* ordered Mg7Al0.5Ga0.5 (P-6m2, hexagonal): DFT-PBE near-Fermi-level density of states (DOS, window half-width ≈ 0.4 eV) 0.399 states/eV per atom
* Ta3TiSi8 (C222), -1.2% uniaxial strain along [010]: WC near-Fermi-level density of states (DOS, window half-width ≈ 0.4 eV) 0.311 states/eV per atom, strain energy per atom 2.061 meV per atom, uniaxial stress (tension positive) -3.852 GPa
* PbSn2 (P2): DFT-PBEsol (remark: doubtful) near-Fermi-level density of states (DOS, window half-width ≈ 0.4 eV) 0.475 states/eV per atom
* B2 TiZn (Pm-3m), started as Pmma: DFT-PBEsol near-Fermi-level density of states (DOS, window half-width ≈ 0.4 eV) 0.764 states/eV per atom
* Fe8Co7Ni (P4/mmm, tetragonal): r2SCAN+rVV10 near-Fermi-level density of states (DOS, window half-width ≈ 0.4 eV) 0.490 states/eV per atom, spin polarization around the Fermi energy -52.31 %, maximum local spin moment 3.057 μB
* Hf2Zr2Se5Te3 (Pm), +2.4% biaxial strain in the (100) plane, other dimensions held: PBE+D3(BJ) near-Fermi-level density of states (DOS, window half-width ≈ 0.4 eV) 0.197 states/eV per atom, strain energy per atom 7.267 meV per atom, mean in-plane normal stress in the tension-positive convention 1.829 GPa
* TiVO4 (P-421m, tetragonal), -3% uniaxial strain along [110]: DFT-PBEsol near-Fermi-level density of states (DOS, window half-width ≈ 0.4 eV) 0.372 states/eV per atom, spin polarization around the Fermi energy 83.44 %, maximum local spin moment 0.838 μB, strain energy per atom 10.79 meV per atom, uniaxial stress (tension positive) -11.35 GPa
* HfTi3N4 (C2/m), +2.4% biaxial strain in the (100) plane: DFT-PBE near-Fermi-level density of states (DOS, window half-width ≈ 0.4 eV) 0.408 states/eV per atom, strain energy per atom 18.27 meV per atom, mean in-plane normal stress in the tension-positive convention 11.56 GPa
* WHf2SiO8 (P3m1, trigonal), at 8 GPa: DFT-PBE near-Fermi-level density of states (DOS, window half-width ≈ 0.4 eV) 0.351 states/eV per atom
* SiNb2N3 (P-3m1, trigonal): PBE+D2 near-Fermi-level density of states (DOS, window half-width ≈ 0.4 eV) 0.333 states/eV per atom
* CoZn2O3 (Cmc21), no spin: DFT-PBE near-Fermi-level density of states (DOS, window half-width ≈ 0.4 eV) 0.498 states/eV per atom, ΔE vs. the FM-initialized calculation 697.0 meV per Co atom
* NbCr2RuCN (Pm), +2% biaxial strain in the (001) plane: DFT-PBE near-Fermi-level density of states (DOS, window half-width ≈ 0.4 eV) 0.717 states/eV per atom, strain energy per atom 10.98 meV per atom, mean in-plane normal stress in the tension-positive convention 7.452 GPa
* Ta4WTiC6 (C2/m, monoclinic), -1.2% biaxial strain in the (100) plane: DFT-PBE near-Fermi-level density of states (DOS, window half-width ≈ 0.4 eV) 0.330 states/eV per atom, strain energy per atom 6.085 meV per atom, mean in-plane normal stress in the tension-positive convention -7.489 GPa
* ordered Ta0.25Nb0.75O2 (Cmmm, orthorhombic), -1% uniaxial strain along [001]: DFT-PBE near-Fermi-level density of states (DOS, window half-width ≈ 0.4 eV) 0.431 states/eV per atom
* V6CN5 (P2/m, monoclinic), -1% biaxial strain in the (001) plane: DFT-PBEsol near-Fermi-level density of states (DOS, window half-width ≈ 0.4 eV) 0.741 states/eV per atom, strain energy per atom 3.251 meV per atom, mean in-plane normal stress in the tension-positive convention -6.123 GPa
* NbMoGe2Si2 (Pm, monoclinic), +0.75% biaxial strain in the (001) plane: DFT-PBEsol near-Fermi-level density of states (DOS, window half-width ≈ 0.4 eV) 0.341 states/eV per atom
* Fe3NiSb3As5 (Pm, monoclinic): DFT-r2SCAN (remark: doubtful: the average over energy may be far from the value at the Fermi level itself, and can even change the other way) near-Fermi-level density of states (DOS, window half-width ≈ 0.4 eV) 0.354 states/eV per atom
* Cu5HgSbO6 (P-31c): TPSS near-Fermi-level density of states (DOS, window half-width ≈ 0.4 eV) 0.185 states/eV per atom
* Sb (P4/mmm, tetragonal): PW91 near-Fermi-level density of states (DOS, window half-width ≈ 0.4 eV) 0.534 states/eV per atom
* Ta5WN6 (P-31m): DFT-PBE near-Fermi-level density of states (DOS, window half-width ≈ 0.4 eV) 0.294 states/eV per atom
* Ag2Li4BiSb (P4/nmm, tetragonal), +1% uniaxial strain along [100]: DFT (LDA) near-Fermi-level density of states (DOS, window half-width ≈ 0.4 eV) 0.174 states/eV per atom, strain energy per atom 0.301 meV per atom, uniaxial stress (tension positive) 0.779 GPa
* TaNSe (P21/c, monoclinic): MS2 near-Fermi-level density of states (DOS, window half-width ≈ 0.4 eV) 0.128 states/eV per atom
* Pb6C5Ge (P3m1, trigonal): r2SCAN+rVV10 near-Fermi-level density of states (DOS, window half-width ≈ 0.4 eV) 0.200 states/eV per atom
* Ti4PtAl7 (Pmmm, orthorhombic): DFT-PBE near-Fermi-level density of states (DOS, window half-width ≈ 0.4 eV) 0.572 states/eV per atom